First-principles data

AlGaSc$_2$N$_4$ in C2/m, at 8 GPa by PBEsol => calculated band gap 1.0 eV
NaBa$_2$O$_3$ in Immm by PBEsol => volume 18 Å³ per atom